With r2SCAN+rVV10, we obtain for TiN(100) slab, initially bare, with Br surface coverage of 5.6 atoms per square nanometre (0.71 nm^2 surface supercell) (remark: from a provisional projection) a baseline mean ICOHP per surviving Ti–N back bond, prior to modification, surface Ti that goes on to bond 1 added Br of -3.52 eV and a bond-averaged ICOHP for intact back bonds from surface Ti with 1 added Br to neighboring N, after modification of -3.06 eV.
With r2SCAN+rVV10, we obtain for a rearranged form of amorphous Si3N4 with NH2 and NH, after adsorbing 1.7 HCl per nm² (1.16 nm² cell) (remark: a rebuilt layer, which a real surface needn't reach; from a provisional projection; one patch of a glass that a learned potential made) an avg. ICOHP(Si–N) before modification (intact back bonds, lifted surface Si bound to 1 added Cl) of -8.31 eV and a post-modification average ICOHP of the intact back-bonds to N from a raised surface Si coordinated to 1 added Cl of -8.08 eV.
Calculations on AlN(10-10), with one NH2 on each top Al and one H on each top N, after adsorbing 8.6 HF per nm² (0.93 nm^2 surface supercell) with r2SCAN+rVV10 (remark: a rebuilt layer, which a real surface needn't reach; from a provisional projection) yield a baseline mean ICOHP per surviving Al–N back bond, prior to modification, surface Al that goes on to bond 1 added F of -5.41 eV and a bond-averaged ICOHP for intact back bonds from surface Al with 1 added F to neighboring N, after modification of -5.56 eV.